DFT results

When Zn substituting for Ga (site 6 of 6) in Ga6NP2As3 in Pm (1 in 12) is calculated with r2SCAN, the substitution energy E_sub is 0.8 eV.
We ran rVV10 on Ca substituting for Ag in AgNCO in P21/m (1 in 8) and found that its substitution energy E_sub is -3.8 eV.